Relaxed structures from a DFT study of CH2 adsorbed on Al-terminated γ-TiAl(110) precovered with 10.2 CH3 per nm²

They can include metastable forms and reference structures, such as a clean host or a free molecule. Learned potentials proposed many of the starting structures, and made any amorphous part.

A slab (Al48C15H44Ti36), relaxed in rev-vdW-DF2 with the first 48 atoms held:
143
Lattice="12.1905 0 0 -4.0635 11.2331 0 0 0 25" pbc="T T F"
Al 0 1.404 6
Al 4.064 1.404 6
Al 8.127 1.404 6
Al 0 4.212 6
Al 4.064 4.212 6
Al 8.127 4.212 6
Al 0 7.021 6
Al 4.064 7.021 6
Al 8.127 7.021 6
Al 0 9.829 6
Al 4.064 9.829 6
Al 8.127 9.829 6
Ti 2.032 0 7.404
Ti 6.095 0 7.404
Ti 10.159 0 7.404
Ti 2.032 2.808 7.404
Ti 6.095 2.808 7.404
Ti 10.159 2.808 7.404
Ti -2.032 5.617 7.404
Ti 2.032 5.617 7.404
Ti 6.095 5.617 7.404
Ti -2.032 8.425 7.404
Ti 2.032 8.425 7.404
Ti 6.095 8.425 7.404
Al 0 1.404 8.808
Al 4.064 1.404 8.808
Al 8.127 1.404 8.808
Al 0 4.212 8.808
Al 4.064 4.212 8.808
Al 8.127 4.212 8.808
Al 0 7.021 8.808
Al 4.064 7.021 8.808
Al 8.127 7.021 8.808
Al 0 9.829 8.808
Al 4.064 9.829 8.808
Al 8.127 9.829 8.808
Ti 2.032 0 10.212
Ti 6.095 0 10.212
Ti 10.159 0 10.212
Ti 2.032 2.808 10.212
Ti 6.095 2.808 10.212
Ti 10.159 2.808 10.212
Ti -2.032 5.617 10.212
Ti 2.032 5.617 10.212
Ti 6.095 5.617 10.212
Ti -2.032 8.425 10.212
Ti 2.032 8.425 10.212
Ti 6.095 8.425 10.212
Al 4.049 1.381 11.575
Al 4.057 4.214 11.58
Al 4.055 7.028 11.572
Al 8.116 6.974 11.636
Al 0.008 9.807 11.572
Al 8.155 9.859 11.645
Al 0.03 1.421 11.677
Al 8.104 1.419 11.673
Al 0.027 4.208 11.657
Al 8.126 4.203 11.685
Al 0.003 7.026 11.686
Al 4.036 9.842 11.658
Ti 6.11 8.428 12.878
Ti 2.11 0.025 13.015
Ti 6.013 0 12.998
Ti 10.15 0.006 12.965
Ti 2.155 2.821 13.019
Ti 5.941 2.761 13.005
Ti 10.187 2.832 12.995
Ti 6.015 5.545 12.968
Ti 2.095 5.626 13.033
Ti -2.015 5.654 13.098
Ti -2.102 8.397 13.061
Ti 2.06 8.396 13.084
Al -0.107 9.816 14.223
Al 4.305 7.088 14.251
Al 8.219 1.365 14.493
Al 0.007 4.202 14.508
Al 7.986 9.89 14.512
H 6.968 4.991 14.6
H 1.252 0.536 14.732
Al 4.138 1.365 14.714
H 1.312 2.359 14.732
H 6.838 3.177 14.686
C 6.201 4.134 14.735
Al 4.051 4.206 14.688
Al 0.218 7.106 14.747
Al 7.704 7.112 14.654
C 1.977 1.421 14.792
C 2.33 6.946 14.812
H -1.731 6.078 14.916
C -2.413 7.057 14.858
H -1.833 8.079 14.898
H 2.651 9.151 14.93
C 1.844 9.931 14.941
H 2.236 5.808 14.983
Al 5.104 9.843 14.965
H 2.375 10.937 14.963
Al 10.913 1.348 15.124
Al 9.466 3.884 15.205
H 6.052 4.191 15.824
H 2.175 1.42 15.877
H 9.58 7.045 15.946
H 2.383 7.265 15.865
H 1.487 9.867 15.987
C 7.804 1.461 16.491
C 0.36 4.251 16.508
C 8.599 9.798 16.451
C 7.095 6.963 16.568
C 4.298 1.008 16.703
C 3.825 4.478 16.684
H 6.383 6.132 16.7
C -0.105 7.514 16.706
H -3.026 8.88 16.659
H -2.918 10.639 16.673
H 7.217 0.579 16.771
H 7.204 2.342 16.759
H 0.854 3.321 16.823
H 1.028 5.081 16.774
H 6.55 7.885 16.807
H -0.677 8.447 16.857
C 4.563 9.45 16.854
H 3.77 0.068 16.957
H 3.851 5.544 16.971
H 4.447 8.371 17.048
H 5.325 0.924 17.077
C 11.272 1.324 17.085
H 8.697 1.458 17.13
H 2.88 4.067 17.062
H -0.546 4.36 17.12
C 9.061 4.381 17.079
H 4.634 3.98 17.244
H -0.661 6.716 17.221
H 0.847 7.632 17.25
H 7.772 9.833 17.174
H 3.632 9.945 17.161
H 0.149 1.215 17.32
H 3.812 1.808 17.285
H 7.985 4.505 17.262
H 7.884 6.856 17.326
H 9.554 5.319 17.376
H 10.751 0.471 17.543
H 5.354 9.81 17.534
H 10.924 2.24 17.578
H 9.414 3.592 17.759

A slab (Al48C15H44Ti36), relaxed in rev-vdW-DF2 with the first 48 atoms held:
143
Lattice="12.1905 0 0 -4.0635 11.2331 0 0 0 25" pbc="T T F"
Al 0 1.404 6
Al 4.064 1.404 6
Al 8.127 1.404 6
Al 0 4.212 6
Al 4.064 4.212 6
Al 8.127 4.212 6
Al 0 7.021 6
Al 4.064 7.021 6
Al 8.127 7.021 6
Al 0 9.829 6
Al 4.064 9.829 6
Al 8.127 9.829 6
Ti 2.032 0 7.404
Ti 6.095 0 7.404
Ti 10.159 0 7.404
Ti 2.032 2.808 7.404
Ti 6.095 2.808 7.404
Ti 10.159 2.808 7.404
Ti -2.032 5.617 7.404
Ti 2.032 5.617 7.404
Ti 6.095 5.617 7.404
Ti -2.032 8.425 7.404
Ti 2.032 8.425 7.404
Ti 6.095 8.425 7.404
Al 0 1.404 8.808
Al 4.064 1.404 8.808
Al 8.127 1.404 8.808
Al 0 4.212 8.808
Al 4.064 4.212 8.808
Al 8.127 4.212 8.808
Al 0 7.021 8.808
Al 4.064 7.021 8.808
Al 8.127 7.021 8.808
Al 0 9.829 8.808
Al 4.064 9.829 8.808
Al 8.127 9.829 8.808
Ti 2.032 0 10.212
Ti 6.095 0 10.212
Ti 10.159 0 10.212
Ti 2.032 2.808 10.212
Ti 6.095 2.808 10.212
Ti 10.159 2.808 10.212
Ti -2.032 5.617 10.212
Ti 2.032 5.617 10.212
Ti 6.095 5.617 10.212
Ti -2.032 8.425 10.212
Ti 2.032 8.425 10.212
Ti 6.095 8.425 10.212
Al 8.135 4.225 11.543
Al -0.021 1.384 11.628
Al 8.134 1.409 11.575
Al -0.013 4.211 11.637
Al 0.005 7.004 11.618
Al 4.06 6.995 11.646
Al 4.069 9.812 11.565
Al 4.085 1.425 11.698
Al 4.079 4.199 11.704
Al 8.109 7.023 11.659
Al 8.096 9.815 11.651
Al 0.04 9.876 11.658
Ti -2.002 8.437 12.929
Ti 6.223 0.058 12.984
Ti 10.13 2.74 12.97
Ti 1.946 2.8 13.001
Ti -2.01 5.635 12.957
Ti 1.998 5.634 13.044
Ti 2.026 8.379 13.031
Ti 6.035 8.397 13.024
Ti -2.072 11.225 12.96
Ti 6.035 11.202 12.994
Ti 6.21 2.848 13.096
Ti 6.094 5.623 13.128
Al 8.274 4.217 14.105
Al 3.964 9.837 14.239
Al 0.002 1.313 14.498
Al 8.378 7.108 14.544
Al -0.09 9.927 14.465
H 5.15 2.142 14.641
Al 3.758 4.133 14.555
Al -0.233 7.198 14.625
Al 8.275 1.374 14.677
C 1.931 7.072 14.717
Al 4.099 7.119 14.69
H 5.444 0.392 14.766
C 6.005 1.38 14.775
H 10.77 3.252 14.834
H -1.333 5.082 14.816
C 10.14 4.199 14.867
H 1.864 5.923 14.935
H 6.612 8.859 14.906
C 5.947 9.8 14.893
H 6.64 10.705 14.87
Al 2.711 1.34 15.127
Al -2.896 9.886 15.076
Al 1.044 3.803 15.166
C 6.617 4.362 15.178
H 6.061 5.341 15.226
H 5.964 3.589 15.576
H 6.217 1.464 15.85
H 1.937 7.406 15.764
H 9.833 4.216 15.93
H 7.336 4.494 16.017
H 5.625 9.821 15.952
C 0.608 9.884 16.385
C -0.435 1.407 16.493
C 8.124 6.695 16.516
H 1.34 9.074 16.494
C 4.049 4.322 16.561
C -0.669 7.034 16.576
C 8.333 1.426 16.695
H 11.107 2.261 16.723
C 4.246 7.603 16.659
H 1.124 10.814 16.654
H 11.207 0.498 16.775
H 4.729 5.138 16.826
H 8.62 5.755 16.811
H -1.211 6.118 16.835
H 7.066 6.621 16.804
H -1.345 7.869 16.794
H 3.817 8.612 16.815
H 4.463 3.403 16.998
H 5.282 7.633 17.03
C -3.269 9.813 17.034
H 7.718 0.601 17.101
C 3.131 1.299 17.076
H 9.333 1.322 17.127
H 7.902 2.362 17.097
C 0.703 4.261 17.065
H 3.102 4.514 17.08
H 8.579 7.467 17.141
H -0.185 9.722 17.128
H 0.438 1.476 17.152
H 4.21 1.386 17.267
H -0.362 4.268 17.329
H 1.121 5.237 17.345
H 3.678 6.924 17.313
H 0.192 7.125 17.253
H 7.89 9.497 17.251
H 2.806 0.354 17.526
H -2.595 9.105 17.537
H -3.121 10.79 17.502
H 2.644 2.124 17.613
H 1.183 3.495 17.691

A slab (Al48C15H44Ti36), relaxed in rev-vdW-DF2 with the first 48 atoms held:
143
Lattice="12.1905 0 0 -4.0635 11.2331 0 0 0 25" pbc="T T F"
Al 0 1.404 6
Al 4.064 1.404 6
Al 8.127 1.404 6
Al 0 4.212 6
Al 4.064 4.212 6
Al 8.127 4.212 6
Al 0 7.021 6
Al 4.064 7.021 6
Al 8.127 7.021 6
Al 0 9.829 6
Al 4.064 9.829 6
Al 8.127 9.829 6
Ti 2.032 0 7.404
Ti 6.095 0 7.404
Ti 10.159 0 7.404
Ti 2.032 2.808 7.404
Ti 6.095 2.808 7.404
Ti 10.159 2.808 7.404
Ti -2.032 5.617 7.404
Ti 2.032 5.617 7.404
Ti 6.095 5.617 7.404
Ti -2.032 8.425 7.404
Ti 2.032 8.425 7.404
Ti 6.095 8.425 7.404
Al 0 1.404 8.808
Al 4.064 1.404 8.808
Al 8.127 1.404 8.808
Al 0 4.212 8.808
Al 4.064 4.212 8.808
Al 8.127 4.212 8.808
Al 0 7.021 8.808
Al 4.064 7.021 8.808
Al 8.127 7.021 8.808
Al 0 9.829 8.808
Al 4.064 9.829 8.808
Al 8.127 9.829 8.808
Ti 2.032 0 10.212
Ti 6.095 0 10.212
Ti 10.159 0 10.212
Ti 2.032 2.808 10.212
Ti 6.095 2.808 10.212
Ti 10.159 2.808 10.212
Ti -2.032 5.617 10.212
Ti 2.032 5.617 10.212
Ti 6.095 5.617 10.212
Ti -2.032 8.425 10.212
Ti 2.032 8.425 10.212
Ti 6.095 8.425 10.212
Al -0.01 7.016 11.542
Al 8.135 1.39 11.601
Al 4.057 4.18 11.619
Al 8.131 4.212 11.59
Al 8.151 7.06 11.643
Al 4.053 9.809 11.629
Al 0 9.864 11.63
Al 0.012 1.417 11.666
Al 4.076 1.402 11.697
Al -0.023 4.181 11.685
Al 4.051 7.021 11.651
Al 8.142 9.854 11.678
Ti 1.967 5.618 12.92
Ti 6.137 5.616 12.903
Ti 10.117 0.028 12.983
Ti 6.199 2.746 12.968
Ti 10.1 5.593 13.035
Ti 1.975 8.422 12.976
Ti 6.085 8.445 12.998
Ti -1.952 8.453 13.008
Ti 2.067 11.218 13.049
Ti 2.037 0.013 13.066
Ti 10.061 2.858 13.09
Ti 2.183 2.788 13.263
Al -0.085 6.998 14.178
Al 4.287 4.371 14.256
Al -0.147 1.375 14.472
Al 8.014 7.087 14.536
Al 4.053 9.762 14.54
Al 8.261 1.35 14.682
Al 0.359 4.231 14.659
Al 7.756 4.251 14.686
Al 0.086 9.693 14.715
H -2.9 10.596 14.719
H 5.342 0.514 14.803
C 6.094 1.389 14.828
H 5.465 2.337 14.771
H 2.636 6.075 14.763
C 1.904 6.954 14.797
H 2.537 7.915 14.832
H -2.696 8.797 14.758
C -2.09 9.783 14.816
H 10.532 3.29 14.908
C 9.876 4.269 14.864
H -1.699 5.265 14.876
Al 5.144 6.995 15.016
Al 6.804 9.76 15.152
C 3.137 3.254 15.426
Al 2.238 1.432 15.653
H 6.344 1.387 15.904
H 9.652 4.282 15.947
H 1.589 6.903 15.854
H -1.927 9.803 15.906
H 3.948 2.769 16.015
H 2.666 3.953 16.138
C 8.646 7.017 16.474
C 3.679 9.775 16.539
C 0.215 1.518 16.596
C 8.775 1.504 16.63
H 11.335 1.781 16.646
C 7.178 4.198 16.622
C 0.138 4.798 16.6
H -0.333 5.794 16.693
H 9.26 6.126 16.667
H 9.277 7.887 16.706
C 0.381 9.294 16.677
H 9.365 2.409 16.832
H 6.416 3.415 16.774
H 1.092 8.47 16.819
H 3.134 8.869 16.825
H 3.034 10.628 16.793
H 9.401 0.642 16.89
H 6.707 5.155 16.875
C 4.572 6.625 16.898
H 0.703 2.341 17.142
H 1.113 4.869 17.112
H 4.684 5.56 17.15
H 3.527 6.902 17.091
C 7.151 9.753 17.113
H 0.326 0.605 17.192
H -0.486 4.113 17.193
H 7.824 7.004 17.203
H -0.554 8.992 17.179
H 4.569 9.831 17.178
H 0.796 10.137 17.244
H 7.93 1.515 17.336
C 3.014 0.829 17.378
H 4.113 0.806 17.374
H 7.976 4.028 17.36
H 8.222 9.716 17.365
H 6.691 8.851 17.544
H 5.188 7.201 17.609
H 6.715 10.624 17.621
H -1.406 11.104 17.782
H 2.716 1.614 18.096

A slab (Al48C14H42Ti36), relaxed in rev-vdW-DF2 with the first 48 atoms held:
140
Lattice="12.1905 0 0 -4.0635 11.2331 0 0 0 25" pbc="T T F"
Al 0 1.404 6
Al 4.064 1.404 6
Al 8.127 1.404 6
Al 0 4.212 6
Al 4.064 4.212 6
Al 8.127 4.212 6
Al 0 7.021 6
Al 4.064 7.021 6
Al 8.127 7.021 6
Al 0 9.829 6
Al 4.064 9.829 6
Al 8.127 9.829 6
Ti 2.032 0 7.404
Ti 6.095 0 7.404
Ti 10.159 0 7.404
Ti 2.032 2.808 7.404
Ti 6.095 2.808 7.404
Ti 10.159 2.808 7.404
Ti -2.032 5.617 7.404
Ti 2.032 5.617 7.404
Ti 6.095 5.617 7.404
Ti -2.032 8.425 7.404
Ti 2.032 8.425 7.404
Ti 6.095 8.425 7.404
Al 0 1.404 8.808
Al 4.064 1.404 8.808
Al 8.127 1.404 8.808
Al 0 4.212 8.808
Al 4.064 4.212 8.808
Al 8.127 4.212 8.808
Al 0 7.021 8.808
Al 4.064 7.021 8.808
Al 8.127 7.021 8.808
Al 0 9.829 8.808
Al 4.064 9.829 8.808
Al 8.127 9.829 8.808
Ti 2.032 0 10.212
Ti 6.095 0 10.212
Ti 10.159 0 10.212
Ti 2.032 2.808 10.212
Ti 6.095 2.808 10.212
Ti 10.159 2.808 10.212
Ti -2.032 5.617 10.212
Ti 2.032 5.617 10.212
Ti 6.095 5.617 10.212
Ti -2.032 8.425 10.212
Ti 2.032 8.425 10.212
Ti 6.095 8.425 10.212
Al 4.05 1.38 11.571
Al 4.055 4.212 11.567
Al 4.056 7.041 11.559
Al 0.002 9.811 11.572
Al 0.032 1.41 11.681
Al 8.103 1.435 11.689
Al 0.029 4.2 11.658
Al 8.117 4.203 11.705
Al 0.001 7.03 11.674
Al 8.119 6.965 11.651
Al 4.051 9.853 11.65
Al 8.153 9.85 11.654
Ti 6.102 8.398 12.913
Ti 2.116 0.018 13.023
Ti 6.02 0.024 13.001
Ti 2.171 2.795 13.032
Ti 5.892 2.794 13.032
Ti 10.207 2.825 13.013
Ti 2.087 5.613 12.969
Ti 5.97 5.565 13.008
Ti 2.041 8.463 13.002
Ti 6.085 11.227 12.987
Ti -1.998 5.63 13.073
Ti -2.073 8.386 13.055
Al 4.112 7.066 14.225
Al -0.081 9.804 14.219
Al 8.2 1.379 14.502
Al 0.141 4.232 14.544
Al 8.009 9.867 14.521
Al 7.864 7.08 14.628
Al 4.147 1.355 14.745
H 1.308 2.329 14.726
H 6.904 4.992 14.671
H 1.274 0.508 14.753
C 1.988 1.401 14.805
H 6.738 3.193 14.761
C 6.12 4.157 14.784
Al 3.912 4.311 14.772
H -1.48 6.117 14.882
C -2.205 7.034 14.872
Al 0.744 6.956 14.853
H -1.58 8.027 14.876
H 2.614 9.005 14.883
C 1.876 9.883 14.886
H 2.49 10.854 14.881
Al 5.094 9.835 14.999
Al 10.876 1.303 15.167
Al 9.531 3.897 15.231
H 2.176 1.419 15.892
H 5.932 4.218 15.867
H 1.562 9.873 15.947
H -2.419 7.025 15.956
C -3.511 9.797 16.444
C 7.797 1.471 16.501
C 7.217 6.983 16.534
C 0.34 4.158 16.568
H -2.877 8.915 16.607
C 4.322 0.999 16.728
H 6.538 6.131 16.687
H 6.626 7.889 16.714
H -2.89 10.676 16.666
H 7.245 0.565 16.783
H 7.162 2.329 16.768
C 3.692 4.522 16.773
C 0.387 7.472 16.755
H 0.758 3.185 16.863
H 1.061 4.921 16.884
H -0.098 8.458 16.863
C 4.567 9.426 16.884
H 3.686 0.137 17.004
H 3.319 5.534 17.01
H 5.343 0.774 17.058
C 11.225 1.25 17.128
H 8.688 1.504 17.141
C 9.091 4.382 17.101
H 4.485 8.341 17.055
H 2.958 3.815 17.185
H -0.574 4.31 17.155
H 7.871 9.761 17.188
H 3.616 9.885 17.188
H 3.977 1.857 17.326
H 4.625 4.384 17.345
H 8.011 4.495 17.262
H -0.229 6.742 17.298
H 7.996 6.944 17.309
H 1.359 7.531 17.277
H 0.101 1.148 17.369
H 9.57 5.324 17.409
H 10.71 0.38 17.563
H 10.863 2.151 17.64
H 5.339 9.803 17.577
H 9.44 3.595 17.785
